{"formula": "ZnBi2F12", "case": "sheet", "xc": "HISS", "remark": "doubtful", "calculated widest gap near the Fermi level [eV]": 5.236}
{"formula": "CuSn4", "sg": "P4/nbm", "case": "(100) surface, 6.3 Å film", "xc": "DFT-LDA", "remark": "doubtful", "density of states within about 0.2 eV of the Fermi level [states/eV per atom]": 0.371}
{"formula": "monoclinic CsNaZnS₂", "sg": "C2/c", "case": "(001) surface, film thickness 8.2 Å", "xc": "DFT-LDA", "calculated band gap [eV]": 1.9}
{"formula": "orthorhombic Bi₂SiO₅", "sg": "Cmc2₁", "xc": "AM05", "hole mass (harmonic mean over directions) [m_e]": 1.295}
{"formula": "tetragonal Rh₅Al", "sg": "P4/mmm", "xc": "r2SCAN+SOC", "calculated band gap [eV]": 0.0}
{"formula": "tetragonal V₂Ni₁₀AsP", "sg": "I4/mmm", "xc": "DFT-LDA", "density of states within about 0.4 eV of the Fermi level [states/eV per atom]": 1.036, "spin polarisation near the Fermi level [%]": 13.94, "largest spin moment on one atom [μB]": 0.445, "energy of mixing from VNi5As and VNi5P in the P4/mmm structure [meV/atom]": 11.76}
{"formula": "rhombohedral NiGaF₆", "sg": "R3̄", "case": "(101̄0) surface, film thickness 4.2 Å", "xc": "DFT (PBEsol)", "calculated band gap [eV]": 0.3}
{"formula": "rhombohedral Li₄BaAs₂", "sg": "R3̄m", "case": "silicon at the arsenic position, 1 out of 14", "xc": "DFT (PBEsol)", "remark": "doubtful: the moment doesn't fit the electron count, so bands are partly filled on this k-mesh", "net spin moment of the cell [μB]": 0.554, "largest spin moment on one atom [μB]": 0.125}